Computed values

Compound, Space group, Case, Theory, Remark, Result
wurtzite aluminium nitride, "P63mc, No. 186", Pt_Al center, DD-RSH-CAM, -, "nearest-neighbour Pt–N distance, charge state +3 1.90 Å; distance of the Pt atom from the lattice site, charge +3 0.14 Å; nearest-neighbour Pt–N distance, charge state +2 1.96 Å; distance of the Pt atom from the lattice site, charge +2 0.16 Å; nearest-neighbour Pt–N distance, charge state +1 2.00 Å; distance of the Pt atom from the lattice site, charge +1 0.11 Å"
subsurface interstitial H under the ferromagnetic Co(0001) surface, -, "2.1 H/nm², most stable site at depth ≤ 2.15 Å", RPBE on rescaled rev-vdW-DF2 geometries, the same calculation in rev-vdW-DF2 missed its lab check on pure metals, reaction energy ΔE for 1/2 H2(g) → absorbed H (ΔE < 0 exothermic) 0.39 eV; ΔE relative to on-surface H 0.79 eV
amorphous InGaZnO4, -, "O atom (bonded to 2 Ga and 1 Zn at 1.83 to 1.95 Å), defect-free, quenched sample 1", DFT (r2SCAN), such values missed their lab check; a learned potential made the glass, ¹⁷O quadrupole coupling C_Q (eQV_zz/h) 4.97 MHz; quadrupole asymmetry parameter η 0.59
transition state in the aqueous cleavage of the Sc-N bond of Sc(OH)2(H2O)-NHSc(OH)2(H2O) (a cluster model of ScN) by OH⁻, -, "3 further explicit waters, etchant at 1 mol/L, hydrolysis; at this point: Sc-N breaks and H transfer", B3LYP-D4/C-PCM, -, r(Sc–N_leaving) 2.847 Å; imaginary frequency (absolute value) 148 cm-1
"dangling bond on nitrogen bridging two silicon atoms, with hydrogen introduced, near the interface of a Si3N4 film on (001)-oriented Si", -, 4.4 angstroms inside the Si3N4 (amorphous) from interface 1, HISS, one site in one model; a lower structure may be missing; not checked against measurements, "H binding energy at fixed charge state q = 0 (free-atom reference, positive = bound) 4.72 eV; H binding energy with respect to the isolated atom, Fermi energy at the valence-band edge of Si (positive if binding is favourable) 4.72 eV; H binding energy with respect to the isolated atom, Fermi energy at the centre of the Si band gap (positive if binding is favourable) 4.12 eV; binding energy Eb with respect to a free H atom (EF at the Si CBM, Eb > 0 if bound) 3.42 eV"
CH adsorbed on the Si-terminated (112) surface of tetragonal MoSi2, -, -, rev-vdW-DF2, this method missed its lab check; the surface itself rearranges, "formation energy (reference species: CH4(g), H2(g)) 0.80 eV"
gaseous CI3, -, name: triiodomethyl radical, ωB97X-D3(BJ), -, mode 1 harmonic frequency (6 modes sorted low to high) 86 cm-1; mode 2 harmonic frequency (6 modes sorted low to high) 109 cm-1; mode 3 harmonic frequency (6 modes sorted low to high) 109 cm-1; mode 4 harmonic frequency (6 modes sorted low to high) 215 cm-1; mode 5 harmonic frequency (6 modes sorted low to high) 783 cm-1; mode 6 harmonic frequency (6 modes sorted low to high) 783 cm-1
the gas-phase ion-pair formation e⁻ + AsO2F → AsO2⁺ + F⁻ + e⁻, -, -, CCSD(T)//ωB97X-D3(BJ), not checked against measurements, 0 K thermochemical threshold energy 11.27 eV
Σ = 11 (77-1)/(-5-57) asymmetrical tilt boundary about the [1-10] axis in f.c.c. rhodium, -, -, RPBE, the same calculation in r2SCAN missed its lab check, grain boundary formation energy 1.143 J/m²
amorphous In-Ga-Zn oxide (In:Ga:Zn = 5:1:6), -, "Zn atom (bonded to 4 O; to 5 O without the defect; 3.43 Å from the defect) at interstitial H (charge -1; as a hydroxyl; nearest metals In at 2.2 Å, Zn at 2.4 Å, Zn at 2.5 Å, In at 2.5 Å and In at 2.9 Å)", LAK on r²SCAN geometries, "such values missed their lab check; a learned potential made the glass; metals trap two of the electrons, and in HSE06 such forms are almost never as stable as charge +1; includes a lasting rearrangement of the glass", ⁶⁷Zn quadrupolar coupling constant C_Q -16.9 MHz
Al7BN8, "Cm, No. 8", "O_i center, ordered alloy", r²SCAN with HSE06 band edges, a lower state may be missing; the host's gap may be too narrow; the guest may have taken a host atom's site, (2+/1+) level relative to the valence band maximum 0.73 eV; (2+/1+) level's depth below the conduction band minimum 4.35 eV; (1+/0) level relative to the valence band maximum 1.91 eV; (1+/0) level's depth below the conduction band minimum 3.18 eV; (0/2−) level relative to the valence band maximum 3.01 eV; (0/2−) level's depth below the conduction band minimum 2.07 eV
the gas-phase dissociation PO2I → POI + O, -, -, ωB97M-V//ωB97X-D3(BJ), not checked against measurements, D_0 4.96 eV
gaseous GaMe2, -, name: dimethylgallium, ωB97M-V//ωB97X-D3(BJ), -, Ga 4p weight in the hole orbital created by vertical ionization 39 %; Ga 4s weight in the hole orbital created by vertical ionization 24 %; C 2p weight in the hole orbital created by vertical ionization 19 %; H 1s weight in the hole orbital created by vertical ionization 6 %; fraction of the orbital vacated by vertical ionization not spanned by the occupied free-atom shells 8 %; rms radius of the hole orbital for vertical ionization 1.9 Å
α-aluminium oxide, -, "nearest-neighbor Cl_O–H_i pair, net charge +2 e", DFT (r2SCAN), -, Bader charge of one Al atom 3.6 Å from the defect center 2.51 e
intact N2 molecule in the interstitial space of amorphous In–Ga–Zn oxide (In/Ga/Zn = 2/1/1), -, "at a site beside a void where it rests at charge 0 as an N2 molecule, with N bonded to In at 2.53 Å, and N bonded to Zn at 2.36 Å, In at 2.61 Å, Fermi level at the conduction band minimum, against N2 gas", hybrid DFT (HSE06), a learned potential made the glass; not checked against measurements; without dispersion; one site in one model, ΔEf (charge 0) 1.63 eV
splitting of adsorbed Al(N(CH3)2)3I into surface-bound Al(N(CH3)2)3 and one iodine adatom on the aluminum-terminated (110) face of Al3Ti, -, -, harmonic transition-state theory on RPBE//rev-vdW-DF2, -, "log10(kf/s⁻¹) at 200 °C 9.4; log10(kf/s⁻¹) at 300 °C 10.1; log10(kf/s⁻¹) at 400 °C 10.7; log10 kb (s⁻¹ per site, unit coverages) at 300 °C 2.7"
O impurity at the Sigma 3 (112) symmetric tilt boundary about [1-10] in bcc W, -, area per solute atom of 0.74 nm², DFT (r2SCAN), not checked against measurements, "energy to move an interstitial solute from bulk W to the free surface, solute as found on cleavage (negative if bound) -5.44 eV"
W_Zr defect 4.6 Å beneath the Si-terminated (021) surface of ZrSi2, -, axes c < a < b, RPBE on rescaled rev-vdW-DF2 geometries, the same calculation in rev-vdW-DF2 missed its lab check on pure metals, W_Zr defect formation energy with chemical potentials from solid W and solid Zr 2.28 eV
baddeleyite (zirconium oxide), -, Mn_Zr center, r²SCAN with HSE06 band edges, this method missed its lab check, lowest value of q among the stable charge states -2 e
heavily aluminum-doped β-Ga2O3 (C2/m) with dopants occupying 4.17% of the gallium sites (1.6×10²¹ atoms/cm³), -, "ordered array of neutral impurities, 6 nearest-neighbor O, pure host's r2SCAN lattice, local symmetry Cs, spin-orbit coupling neglected", LAK on r²SCAN geometries, "the same calculation in HSE06 missed its lab check; another form is close in energy, and other methods may prefer it", calculated doped-minus-undoped band gap difference using the host-like band edges 0.022 eV
Cu(111) with adsorbed SbH3 and no other surface species or termination layer, -, "intact molecule, surface coverage 1.14 nm^-2", vdW-DF2, "at best metastable, as a reacted form is lower in r2SCAN+rVV10", "shortest interfacial Sb-Cu bond, adsorbate Sb to substrate Cu 2.79 Å"
gas-phase dissociation SnMe(OH)2⁻ → SnMe(OH)⁻ + OH, -, -, ωB97M-V//ωB97X-D3(BJ), not checked against measurements, E_diss at 0 K 4.10 eV
fragmentation of an isolated RuF2(OH) molecule into RuF2⁻ and OH upon electron attachment, -, -, B2GP-PLYP-D3(BJ)//ωB97X-D3(BJ), not checked against measurements, 0 K thermochemical threshold energy 0.40 eV
tetragonal (P42/nmc) HfO2 with Ca on 3.12% of the cation sites and compensating vacancies on 1.56% of the O sites, -, "clamped to the polar phase's (001) plane at 0% biaxial strain, in its own lowest orientation, one quasi-random Hf31CaO63 cell", DFT (LDA), not checked against measurements, average high-frequency dielectric constant ε∞ 5.12
zinc-blende aluminium arsenide, -, "P_As center, uncharged defects, concentration 1×10^20 cm^-3", HSE06 (partly with r²SCAN force constants) + T-matrix and Boltzmann transport, the same calculation in r2SCAN missed its lab check, lattice contribution to thermal conductivity at 300 K including boundary scattering with Lb = 20 nm 8.22 W/mK; lattice contribution to thermal conductivity at 300 K including boundary scattering with Lb = 100 nm 20.1 W/mK; lattice contribution to thermal conductivity at 300 K including boundary scattering with Lb = 1000 nm 43.1 W/mK
Ga-doped tetragonal (P42/nmc) Hf0.5Zr0.5O2 with Ga on 12.5% of cation sites and compensating vacancies on 3.12% of O sites, -, "epitaxially strained to the (001) plane of the polar phase at -2% biaxial strain, in its own lowest-energy orientation, single Hf14Zr14Ga4O62 SQS", r²SCAN+rVV10, "the tetragonal cell is distorted, and is tetragonal only on average", effective coordination number around O 3.2; average first-shell bond length of O 2.097 Å
gaseous Ir(NH2)2, -, name: diamidoiridium, ωB97X-D3(BJ), -, Ir–N distance (center to ligand) 1.877 Å; N–Ir–N angle 164 degrees
molybdenum, "Im-3m, No. 229", "[0-11]-oriented step edge, as found on vicinal surfaces inclined toward (100), on the (211) face, stepped (833) face without reconstruction, monolayer steps, 9.9 Å terrace width, mean of the 12-coordinate Mo atoms counting bonds up to 3.25 Å", DFT (PBEsol), -, outward relaxation perpendicular to the vicinal surface relative to the bulk-terminated position 0.03 Å; mean bond-length relaxation (d − d_bulk)/d_bulk -0.9 %; occupied d-band center relative to the Fermi level -2.58 eV
PtAl2, Fm-3m, interstitial Cl, DFT (r2SCAN), not checked against measurements; a host atom left its site as it relaxed, "E_f − E_f,min for Cl sites, Pt-rich limit bounded by zero native defect formation energy 1.82 eV; E_f − E_f,min for Cl sites, Al-rich limit bounded by zero native defect formation energy 3.30 eV; ΔEf relative to the most stable Cl site (midpoint chemical potentials) 2.56 eV"
Si at the Σ5 (310)[001] symmetric tilt grain boundary in fcc Al, -, one solute atom per 1.01 nm², DFT (PBEsol), only its sign in r2SCAN was checked against measurements, "change in Griffith work of interfacial separation per solute atom (Rice-Wang, negative if embrittling), solute at the energetically preferred site on either fracture surface -0.17 eV"
elementary step C2H6* + * → C2H5* + H* on Ru(10-15), -, -, RPBE//rev-vdW-DF2, not checked against measurements, reaction energy for separately adsorbed reactants and products -0.19 eV
gas-phase dissociative ionization e⁻ + MoF5(SMe) → MoF5 + SMe⁺ + 2 e⁻, -, -, ωB97M-V//ωB97X-D3(BJ), not checked against measurements, 0 K thermochemical threshold energy 10.27 eV